Simulation summary

B3LYP-D4/C-PCM with no outer waters gives [SeO3]²⁻ dissolved in water (trigonal pyramidal, singlet) a bond length R(Se–O_oxo) of 1.715 angstrom.